Simulation summary

Ta2RuPt (Cmmm), -0.8% [001] uniaxial strain by PBEsol+DMFT => largest lasting moment of a d shell in the paramagnet 0.000 μB, largest instantaneous moment of a d shell 1.486 μB, mass enhancement of the quasiparticles 1.026
NaGeP (R3m) by GGA-PBEsol (remark: without LO-TO splitting) => top optical phonon 364 cm-1
ordered Zn0.5Cd0.5GePAs (C2), [010], [100] shear strain component = +1.5% by CHGNet 0.3.0 (machine-learned potential) => energy relative to the unstrained cell 0.107 meV/atom, shear stress 0.103 GPa
Sn3WN6 (Cmc21) by PET-OMAD-S (machine-learned potential) => shear modulus (Hill average) 66.59 GPa, Young's modulus (Hill average) 171.2 GPa, Poisson's ratio (Hill average) 0.286, longitudinal speed of sound in a polycrystal 5.224 km/s, transverse speed of sound in a polycrystal 2.861 km/s, elastic Debye temperature 406.7 K
TaWSSe3 (P-3m1), P = 4 GPa by SCAN+rVV10 => density of states within about 0.4 eV of the Fermi level 0.321 states/eV per atom
Hf3SSe3Te2 (Cm), -1.5% [010] uniaxial strain by DFT-LDA => density of states within about 0.2 eV of the Fermi level 0.130 states/eV per atom
HfWO4 (I-4m2) by DFT-LDA (remark: doubtful: it includes the strain energy of another functional's geometry) => energy of formation -2.89 eV/atom
LiLuNiSi (F-43m), at the lattice parameters of LiScNiSi by DFT-LDA => largest spin moment on one atom 0.000 μB
YAu5Al2 (I4/mmm) by PET-OMat-S (machine-learned potential) => energy of formation -0.51 eV/atom
Zr6MoCu (Pmmm) by MACE-MPA-0 (machine-learned potential) => bulk modulus 102 GPa
NdHI2 (R3m), on the lattice of LaHI2 by LDA+U => hole mass (harmonic mean over directions) 1.470 m_e, largest spin moment on one atom 2.913 μB
MgZn2InGaO6 (Pm) by PET-OMat-S (machine-learned potential) => volume 12.4 Å³/atom
ordered Sn0.5Ge0.5P (I-42d) by r²SCAN => energy of formation 0.18 eV/atom
H2Pb2O3 (P-3m1) by rev-vdW-DF2 => elastic constant C11 67.21 GPa, elastic constant C12 38.22 GPa, elastic constant C13 17.55 GPa, elastic constant C33 49.24 GPa, elastic constant C44 -3.77 GPa
Xe (Fm-3m) by PET-MAD-S 1.6+D3(BJ) (machine-learned potential) => volume 59.0 Å³/atom
CdMg2S2Se (R3m) by GGA-PBEsol => volume 24.4 Å³/atom
Mg2MoInO6 (R3), +2% biaxial strain in the (0001) plane by HSE => volume 11.3 Å³/atom
ordered Sn0.5Ge0.5S2 (P-42c), at the lattice parameters of SnGeSe4 by r²SCAN => shear modulus (Hill average) 10.40 GPa, Young's modulus (Hill average) 25.07 GPa, elastic constant C11 26.99 GPa, elastic constant C12 -0.15 GPa, elastic constant C13 12.28 GPa
pyrite-type GeN2 (Pa-3) by GW (G0W0@r2SCAN) => onset of strong absorption (10 per μm) 4.989 eV, reflectance at 589 nm 17.80 %, refractive index at 589 nm 2.460, extinction coefficient at 589 nm 0.000, refractive index at 193 nm 3.114, extinction coefficient at 193 nm 0.467
C14H20CuF12N2O2 (P2/c), P = 1.5 GPa by r2SCAN+D3(BJ)-ATM => net moment 0.02 μB/atom
C16H24Br4CuN2 (C2), on the lattice of C16H24Cl4CuN2 by PBEsol+DMFT (remark: doubtful: the run may have ended in a false, metastable or unconverged electronic or spin state) => calculated band gap 0.00 eV
NbPd6Cu (Cmmm), Cmmm atomic arrangement by PET-OMat-S (machine-learned potential) => volume 15.2 Å³/atom
KF2H (R-3m) by GGA-PBEsol => lowest optical phonon at the zone centre (negative if imaginary) 132.1 cm⁻¹, mean electronic relative permittivity 1.718, long-wavelength refractive index (mean over directions) 1.310, birefringence (extraordinary less ordinary index) 0.046; vs measured: KF2H (I4/mcm): refractive index = 1.352 (at 589 nm, middle principal value)
NiMn2TiO6 (R3) by GGA-PBEsol => elastic constant C44 77.99 GPa, largest spin moment on one atom 3.703 μB, Poisson's ratio (Hill average) 0.310, longitudinal speed of sound in a polycrystal 7.446 km/s, transverse speed of sound in a polycrystal 3.905 km/s, elastic Debye temperature 611.3 K
ScZr4TiGe4 (P4/m), on the lattice of ScZr4TiSi4 by r²SCAN => elastic constant C33 235.3 GPa, elastic constant C44 119.6 GPa, Poisson's ratio (Hill average) 0.246, longitudinal speed of sound in a polycrystal 6.304 km/s, transverse speed of sound in a polycrystal 3.661 km/s, elastic Debye temperature 459.4 K
CoNiSi (Pnma), P = 20 GPa by GGA-PBEsol => volume 9.7 Å³/atom
TaCo2 (Fd-3m) by GGA-PBEsol => spin polarisation near the Fermi level -16.28 %, largest spin moment on one atom 0.305 μB
LaSn2BiO6 (R-3) by PBE0@PBE => calculated band gap 2.84 eV
In7P2As2Sb3 (R3m) by MACE-MPA-0 (machine-learned potential) => lowest optical phonon at the zone centre (negative if imaginary) 20.60 cm⁻¹
Nb4Au3 (P6/mmm) by SOGGA => calculated band gap 0.00 eV
Fe8Rh3Pt2Ni3 (Amm2), at the lattice parameters of Fe8Co3Pt2Ni3 by GGA-PBEsol => net moment 1.45 μB/atom
Nb8Fe (Fmmm), P = 2 GPa by r²SCAN => density of states within about 0.2 eV of the Fermi level 0.963 states/eV per atom